r2SCAN run on SrTiO3 (P21/m) finished: electron Frohlich coupling = 6.96, hole Frohlich coupling = 4.95, hole polaron binding = 338 meV, mean longitudinal polar phonon = 64 meV
r2SCAN run on CaMg(AsO4)F (C2/c, no. 15) finished: electron Frohlich coupling = 2.96, electron polaron binding = 168 meV, electron polaron mass = 0.92 m_e, mean longitudinal polar phonon = 54 meV
r2SCAN run on BaGa2TeO6 (C2/c, no. 15) finished: electron Frohlich coupling = 4.83, electron polaron binding = 305 meV, hole Frohlich coupling = 6.27, mean longitudinal polar phonon = 57 meV
r2SCAN run on RbBS3 (P2_1/c, no. 14) finished: electron Frohlich coupling = 5.27, electron polaron binding = 87 meV, electron polaron mass = 8.0 m_e, hole Frohlich coupling = 5.18, hole polaron binding = 86 meV, hole polaron mass = 7.3 m_e
r2SCAN run on ordered AgIn0.5Al0.5O2 (P-3m1, no. 164) finished: electron Frohlich coupling = 0.844, electron polaron binding = 54 meV, electron polaron mass = 0.45 m_e, mean longitudinal polar phonon = 64 meV
r2SCAN run on sulvanite Cu3VS4 (P-43m) finished: electron Frohlich coupling = 0.173, electron polaron binding = 8.2 meV, electron polaron mass = 2.0 m_e, hole Frohlich coupling = 0.116, hole polaron binding = 5.5 meV, hole polaron mass = 0.86 m_e
r2SCAN run on K2PdF4 (C2/m) finished: electron Frohlich coupling = 13.8, mean longitudinal polar phonon = 34 meV
r2SCAN run on AgZn2GaS4 (I-42m, no. 121) finished: electron Frohlich coupling = 0.468, electron polaron binding = 19 meV, electron polaron mass = 0.21 m_e, hole Frohlich coupling = 1.12, hole polaron binding = 45 meV, mean longitudinal polar phonon = 40 meV